2H-silicon carbide, (0001) plane strained biaxially by -1.5% by HSE06@PBE => calculated energy band gap 3.00 eV; vs experimental value: unstrained SiC (2H, P63mc): band gap 3.3 eV
AgCuSn2 (space group P-3m1) by DFT-r2SCAN => calculated energy band gap 0.00 eV
TaAl3 (tantalum trialuminide) (space group Cmmm), using the TaW3 cell parameters by DFT-PBE => calculated energy band gap 0.00 eV; vs experimental value: unstrained TaAl3 (I4/mmm): band gap 0 eV (metallic, no gap)
zinc-blende AlP (space group F-43m) by B3LYP => calculated energy band gap 2.98 eV; vs experimental value: band gap 2.45 eV (300 K)
CdZnS2 (space group P-4m2), -1.2% biaxial strain in the (001) plane by DFT-PBEsol => calculated energy band gap 1.34 eV
B3N2P (space group I-4m2) by AM05 => calculated energy band gap 1.09 eV
Ta3NbRu4Sb4 (space group P-43m) by DFT-HSE06 => calculated energy band gap 1.19 eV
Sc2AlN3 (space group P-3m1) by DFT-PBEsol => calculated energy band gap 0.26 eV